At the BLYP level, tetragonal Pb₅SSe₃Te in No. 107 shows a directional harmonic mean hole mass ⟨1/m_h*⟩⁻¹ of 0.328 m_0.

According to GGA-PBEsol, Ta5Mo4Ni in P4/mmm (remark: without LO-TO splitting) has an ω_max(Γ) of 244 cm^-1.

According to MACE-MPA-0 (machine-learned potential), a (100)-oriented surface of tetragonal Y₂Pt₂Sn in No. 127 (thickness t = 3.8 Å) has a surface energy γ of 1.24 J/m^2.

At the r²SCAN level, a (0001)-oriented surface of rhombohedral La₂Pd₆B in No. 166 (thickness t = 20.5 Å) shows a surface energy γ of 0.94 J/m^2.